First-principles data

gaseous Ir(SiH3)(CO)4, name: tetracarbonyl(silyl)iridium by ωB97M-V//ωB97X-D3(BJ) => ΔE$_{relax}$ (cation, neutral geometry → cation geometry) -1.40 eV